Simulation summary

Within PBEsol, the (11-20) surface of L11 PtPd in R-3m (8.2 Å film) is found to have a surface formation energy of 2.22 J/m2. Within PBE, ZrTa2C3 in P-3m1, trigonal is found to have a cell volume per atom of 11.7 Å³ per atom.